{"formula": "alpha-quartz SiO2", "sg": "P3221", "case": "Sn on Si's site, net spin 0 μB at charge 0 and 1 μB at charge -1", "xc": "r2SCAN", "remark": "the same atoms are lower as another defect; one vibration describes it poorly; such barriers missed their lab check, and real ones can be far lower", "classical barrier for electron capture at charge state 0 (configuration-coordinate diagram) [eV]": 0.00, "Marcus electron-capture barrier, q = 0 [eV]": 0.02, "ΔE_b for h⁺ capture (Marcus), initial charge state -1 [eV]": 1.79}
{"formula": "Si vacancy on the Si-terminated C49-TiSi2(021) surface", "case": "non-reconstructed surface", "xc": "RPBE + transition-state theory with r2SCAN vibrations", "remark": "the same calculation in r2SCAN missed its lab check on pure metals' adatoms; another, rearranged cut of this plane is lower; this ideal face wouldn't be stable in equilibrium", "decimal logarithm of the defect diffusivity in cm²/s for surface migration along [100] at 300 °C": -11.1, "log10 surface mass diffusivity δD [cm³/s], stoichiometric crystal, [100] direction, 100 °C": -29.2, "log10 surface mass diffusivity δD [cm³/s], stoichiometric crystal, [100] direction, 300 °C": -22.3, "log10 surface mass diffusivity δD [cm³/s], stoichiometric crystal, [100] direction, 400 °C": -20.4}
{"formula": "gas-phase dissociation pyridine → C5H4N (SMILES [c]1ccncc1) + H", "xc": "r2SCAN-D4//ωB97X-D3(BJ)", "remark": "not checked against measurements", "bond strength (BDE, 0 K) [eV]": 4.52}
{"formula": "pre-reaction complex of the gas-phase reaction HfCl4 + Si(OSiH3)3 → HfCl3 + SiCl(OSiH3)3", "case": "doublet; second reactant: a molecular model of an E′ centre, which is a threefold Si with an unpaired electron; surface modeled: silica", "xc": "ωB97X-D3(BJ)", "summed atomic spin populations Σρ_spin of the reactant 1 fragment": 0.19}
{"formula": "Al substituting for Ru at the coincidence interface of RuAl(110) with Si-terminated 3C-SiC(111)", "case": "substituting for Ru 3.2 Å from the interface plane, one antisite atom per 1.64 nm², matched at 13:20 surface cells, rotated by 16.1°, SiC strained by 0.8% and -1.3%", "xc": "r2SCAN", "remark": "not checked against measurements; an idealized interface, with no sites tried inside the SiC; the host has moments that may be an artifact", "E_seg relative to a substitutional site in bulk RuAl (negative if bound) [eV]": -0.21}
{"formula": "amorphous InGaZnO4", "case": "In atom (neighbours O at 2.10, 2.10, 2.12, 2.22 and 2.33 Å; nearest metal Zn at 2.95 Å; 2.51 Å from the defect) at an O vacancy (charge +1; the missing O was bonded to 1 In and 3 Ga; nearest metals Ga at 2.0 Å, Ga at 2.3 Å, Ga at 2.4 Å, In at 2.5 Å and Ga at 3.7 Å)", "xc": "r2SCAN", "remark": "a learned potential made the glass; it may ionize in a larger cell; this form is never the stable one in HSE06", "spin-up minus spin-down s-electron count in the atomic PAW sphere [electrons]": 0.004, "p-projected spin density integrated over the atomic PAW sphere [electrons]": 0.001, "d-projected spin population within the atomic PAW sphere [electrons]": 0.001}
{"formula": "ZnMe2 adsorbed on hydroxylated wurtzite ZnO(0001), with 5.6 bridging OH per nm²", "case": "coverage 0.92 per nm², reacted: split into ZnCH3 (on O) and CH3 (on Zn), 1 Zn-C bond opened", "xc": "ωB97M-V//r2SCAN+rVV10", "remark": "not checked against measurements; the slab has an unscreened polarization field; other products may be lower", "reactive chemisorption energy, gas-phase reference (negative = exothermic) [eV]": -1.61}
{"formula": "the aqueous equilibrium [Zn(C2H3O2)(H2O)5]⁺ + C2H3O2⁻ ⇌ [Zn(C2H3O2)2(H2O)4] + H2O", "case": "ligand, in any protonation state: acetate", "xc": "PBE0-D3(BJ)/SMD//B3LYP-D4 with no outer waters", "remark": "the same calculation in ωB97M-V/SMD missed its lab check; the method's mean absolute error on like measurements is 8.8 log units", "log10 of the association constant at 25 °C": 5.3}